First-principles data

a shorted capacitor of polar (Pca21) ZrO2 (001) between Ti-ended TiN(111) electrodes, 8 cation planes thick, rock-salt TiN strained to fit the film, abrupt single-domain model, polarization counted from cubic fluorite, with 1/2 H added for each outermost cation at its top interface, polarized away from the top interface / PBEsol on r2SCAN+rVV10 geometries (remark: not checked against measurements; a band edge is near the Fermi level in r2SCAN+rVV10, so carriers may spill into the film) / out-of-plane electric field in the film (negative when opposite to the polarization): -2.0 MV/cm